Relaxed structures from a DFT study of interstitial N in AlN (P63mc)

They can include metastable forms and reference structures, such as a clean host or a free molecule. Learned potentials proposed many of the starting structures, and made any amorphous part.

A periodic cell (Al80N81, net moment 1 μB), relaxed in HSE06:
161
Lattice="-12.4285 0 0 6.2142 -5.3817 9.9579 -1.5536 13.4542 0" pbc="T T T"
Al -12.426 1.793 0.009
Al -6.223 1.803 0.017
Al -3.109 1.812 0.024
Al -7.773 4.486 0.001
Al -4.663 4.488 0.007
Al -1.552 4.487 0.001
Al -6.216 7.174 0.005
Al -3.109 7.174 0.005
Al -10.876 9.87 -0.001
Al -7.769 9.866 0.006
Al -1.555 9.865 0.006
Al -12.426 12.559 0.012
Al -9.325 12.558 0.014
N -10.875 4.398 1.79
N -10.873 -0.902 1.907
N -7.769 -0.901 1.909
N -4.655 -0.892 1.881
N -1.564 -0.903 1.877
N -9.317 1.774 1.893
N -6.221 1.801 1.913
N -3.108 1.807 1.917
N -0.001 1.776 1.902
N -7.778 4.49 1.906
N -4.663 4.486 1.906
N -1.545 4.491 1.907
N -9.315 7.189 1.864
N -6.222 7.17 1.907
N -3.103 7.172 1.908
N -0.008 7.189 1.865
N -10.876 9.865 1.901
N -7.765 9.865 1.901
N -4.663 9.867 1.884
N -1.557 9.865 1.9
Al -10.876 6.222 2.212
Al -10.874 0.889 2.491
Al -7.766 0.89 2.493
Al -4.661 0.899 2.482
Al -1.56 0.886 2.477
Al -9.325 3.566 2.475
Al -6.22 3.594 2.497
Al -3.104 3.598 2.499
Al 0.002 3.569 2.478
Al -7.786 6.285 2.498
Al -4.662 6.279 2.488
Al -1.538 6.286 2.498
Al -9.32 8.975 2.486
Al -6.212 8.97 2.481
Al -3.112 8.972 2.482
Al -0.004 8.976 2.488
Al -10.876 11.658 2.496
Al -7.758 11.665 2.475
Al -4.665 11.66 2.475
Al -1.564 11.664 2.473
N 1.553 5.778 3.996
N -9.322 -1.792 4.395
N -6.197 -1.772 4.379
N -3.115 -1.798 4.382
N -0.015 -1.77 4.378
N -7.751 0.877 4.391
N -4.66 0.909 4.387
N -1.577 0.879 4.381
N 1.553 0.884 4.394
N -9.28 3.506 4.382
N -0.045 3.509 4.384
N -6.218 3.599 4.397
N -3.106 3.603 4.398
N -7.79 6.297 4.407
N -4.662 6.28 4.387
N -1.536 6.3 4.407
N -9.289 9.036 4.382
N -6.212 8.968 4.386
N -3.112 8.973 4.388
N -0.036 9.038 4.385
Al -7.76 -0.907 4.973
Al -4.654 -0.881 4.974
Al -1.57 -0.898 4.971
Al 1.549 -0.905 4.979
Al -9.3 1.74 4.986
Al -0.026 1.74 4.98
Al -6.214 1.798 4.976
Al -3.109 1.803 4.972
Al 1.552 4.243 4.997
Al -7.782 4.484 4.985
Al -4.663 4.49 4.981
Al -1.543 4.488 4.987
Al -6.205 7.176 4.982
Al -3.12 7.179 4.982
Al -7.739 9.908 4.973
Al -4.664 9.866 4.974
Al -1.583 9.912 4.979
Al 1.552 9.872 4.989
N 1.55 6.621 5.063
Al -9.183 7.337 5.119
Al -0.143 7.339 5.122
N -6.203 -3.571 6.873
N -3.108 -3.591 6.871
N -0.014 -3.563 6.883
N 3.106 -3.583 6.892
N -7.768 -0.899 6.872
N -4.656 -0.888 6.88
N -1.558 -0.893 6.869
N 1.549 -0.898 6.882
N -6.215 1.797 6.881
N -3.108 1.8 6.879
N -0.007 1.778 6.88
N 3.11 1.778 6.883
N 1.552 4.419 6.87
N -7.775 4.492 6.885
N -4.662 4.491 6.879
N -1.549 4.494 6.886
N -6.204 7.177 6.88
N -3.12 7.178 6.881
N -9.233 7.244 6.986
N -0.092 7.247 6.988
Al 1.551 6.294 7.274
Al -3.101 -1.8 7.45
Al -6.215 -1.787 7.454
Al -0.009 -1.779 7.476
Al 3.106 -1.785 7.472
Al -7.767 0.89 7.465
Al -4.659 0.904 7.465
Al -1.559 0.893 7.464
Al 1.551 0.894 7.473
Al -6.217 3.595 7.461
Al -3.107 3.597 7.46
Al -0.009 3.573 7.48
Al 3.113 3.573 7.481
Al -7.739 6.28 7.51
Al -4.662 6.282 7.475
Al -1.585 6.281 7.512
Al -6.214 8.971 7.467
Al -3.108 8.973 7.47
Al -0.017 9.02 7.524
Al 3.12 9.017 7.521
N -6.231 -1.804 9.343
N -3.09 -1.809 9.339
N 1.55 6.275 9.292
N -4.662 -4.486 9.367
N -1.55 -4.488 9.371
N 1.551 -4.455 9.407
N 4.655 -4.462 9.402
N -0.004 -1.786 9.377
N 3.105 -1.782 9.374
N -4.661 0.893 9.38
N -1.552 0.894 9.361
N 1.551 0.899 9.375
N 4.656 0.895 9.361
N -6.215 3.597 9.358
N -3.109 3.597 9.358
N -0.007 3.582 9.373
N 3.11 3.583 9.374
N -7.755 6.274 9.395
N -4.661 6.282 9.374
N -1.569 6.274 9.397
Al -4.66 -0.942 9.886
Al -6.232 1.808 9.925
Al -3.091 1.808 9.925
Al 1.551 4.503 9.927
Al 0.014 7.174 9.919
Al 3.088 7.169 9.918
Al -3.105 -3.596 9.953
